First-principles data

r2SCAN gives B2Ca2Rh5Ti (space group P4/mbm) a volume-specific absorption cross-section σ_abs/V of a small sphere in H₂O (400–700 nm) of 13 μm²/μm³ and a volume-specific absorption cross-section σ_abs/V of a small sphere in H₂O (700–1350 nm) of 6.8 μm²/μm³.

r²SCAN+rVV10 predicts that SbSc5Te5 (space group C2/m) has an average Bader volume of Sc of 12.1 Å³, an average Bader volume of Sb of 38.0 Å³ and an average Bader volume of Te of 39.7 Å³.

r²SCAN+U gives NiO9P2V (space group Pnma) a ΔE to next VB (same spin) of 0.32 eV.

r²SCAN+rVV10 predicts that CrS6Ta2 (space group C2/m) has a magnitude of e²qQ/h at the Ta site of 1067 MHz and a highest Ta NQR frequency of 220 MHz.